Computed values

Compound; System; Method; Remark; Result
single Ag_Si defect 4.2 Å beneath the Si-terminated TaSi2(10-12) surface; -; RPBE on rescaled rev-vdW-DF2 geometries; the same calculation in rev-vdW-DF2 missed its lab check on pure metals; formation energy of substitutional Ag on the Si site (referenced to the elemental solids) 2.37 eV
NiSi(010) slab with one C atom substituted at the Ni site 5.0 Å below its Ni/Si-terminated surface; indexed with b < a < c, C off-site after relaxation; BEEF-vdW on rescaled rev-vdW-DF2 geometries; the same calculation in rev-vdW-DF2 missed its lab check on pure metals; substitutional formation energy (C from CH4(g) − 2 H2(g), Ni to ferromagnetic solid Ni) 4.56 eV
substitutional Ru at a site 1.8 Å below the Ir(100) surface; -; RPBE on rescaled rev-vdW-DF2 geometries; "the same calculation in rev-vdW-DF2 missed its lab check on pure metals; the real surface reconstructs, unlike this one"; "formation energy of substitutional Ru on the Ir site (referenced to the elemental solids) -0.22 eV; seg. energy (ref. like site at depth 3.8 Å, negative favors this site) -0.11 eV"
substitutional Ni at the Si site 3.0 Å below the Co/Si-terminated CoSi(100) surface; -; r2SCAN+rVV10 on rescaled rev-vdW-DF2 geometries; "the same calculation in rev-vdW-DF2 missed its lab check on pure metals; the slab may have a lower magnetic state; the clean slab may be magnetic"; substitutional incorporation energy of Ni from its ferromagnetic elemental solid, with the displaced Si placed in solid Si 1.79 eV
substitutional Rh on the Ni site in amorphous Ni60Nb40; site-averaged; r2SCAN; "not checked against measurements; a learned potential made the glass; only 2 sites gave a value"; formation energy of the substitutional atom, bulk Rh and Ni references -0.31 eV
rhodium incorporated at one Si lattice site 2.5 Å beneath the Si-terminated (112) surface of MoSi2 (tetragonal); -; rev-vdW-DF2; this method missed its lab check on pure metals; "formation energy of substitutional Rh on the Si site (referenced to the elemental solids) 1.54 eV; seg. energy (ref. like site at depth 4.4 Å, negative favors this site) -0.80 eV"
Cu on Ti's site in amorphous TiB2; mean over sites; r2SCAN; "not checked against measurements; a learned potential made the glass"; formation energy of the substitutional atom, bulk Cu and Ti references 2.52 eV
In in place of one Ru atom in the top plane of the stepped Ru(10-15) surface; -; rev-vdW-DF2; this method missed its lab check on pure metals; "energy change on replacing one ruthenium atom with indium drawn from gaseous InH3 less 3/2 H2, the removed atom going to solid ruthenium -3.93 eV; seg. energy (ref. like site at depth 3.9 Å, negative favors this site) -2.78 eV"